Calculated properties

amorphous SiO2 surface bearing 4.1 OH groups per nm², reaction O-H* + Ru(cymene)(chd) → O-Ru(chd)(cymene·H)* (Ru(cymene)(chd) = (1,3-cyclohexadiene)(p-cymene)ruthenium) at a full inhibitor layer of (dimethylamino)trimethylsilane (bound by SiMe3(NMe2) + H* → SiC3H9* + C2H7N; 2.8 per nm²), less one molecule per cell,, lateral cell area 1.45 nm², under 10 Pa of gas by transition-state theory on rev-vdW-DF2//r2SCAN+rVV10 (remark: not checked against measurements; one patch of a glass that a learned potential made; the product can fall back, so it assumes a further step that takes 1 s; the slab has a lower form; with estimated vibrations) => common logarithm of the net per-site reaction rate in s⁻¹ at 150 °C, competition from other reactions ignored -24.2, common logarithm of the net per-site reaction rate in s⁻¹ at 250 °C, competition from other reactions ignored -22.7, common logarithm of the net per-site reaction rate in s⁻¹ at 350 °C, competition from other reactions ignored -21.7